Simulation summary

Ca₂BrF₂ (space group I4/mmm, #139) was studied in r²SCAN, where its width of the transparency window above the lowest plasmon equals 2.80 eV, its width of the hyperbolic energy window equals 0.65 eV, its chroma √(a*² + b*²) equals 12, its L* equals 29, its a* value equals 9 and its yellowness (b*) equals -8.
Within r²SCAN, KAlGe (space group P4/nmm, #129) is found to have a width of the transparency window above the lowest plasmon of 0.13 eV, a width of the hyperbolic energy window of 0.31 eV, a chroma √(a*² + b*²) of 9, a L* of 70, an a* value of -1 and a yellowness (b*) of -9.
Within r2SCAN+rVV10, Rb₂C₆H (space group P3̄m1, #164) is found to have a width of the transparency window above the lowest plasmon of 1.06 eV, a width of the hyperbolic energy window of 0.72 eV, a chroma √(a*² + b*²) of 84, a L* of 71, an a* value of 5 and a yellowness (b*) of 84.